Computed values

According to r2SCAN, Sc₅Ge₂ (Ibam, No. 72) has a heat of formation of -0.65 eV/atom.
According to r2SCAN, ScCuGe (F-43m, No. 216) has a mean atomic volume of 17.2 Å^3/atom.
At the r²SCAN+U level, CuCoB₂O₅ (P2₁/c, No. 14) shows a mean atomic volume of 10.0 Å^3/atom.
At the r2SCAN level, Ta4MnC5 (R-3m) shows a largest local moment of 2.53 μB, a magnetisation μ0M of 0.27 T, a Fermi-level spin polarization magnitude of 2 % and an energy by which FM order is favored over the best competing order of 5 meV per magnetic atom.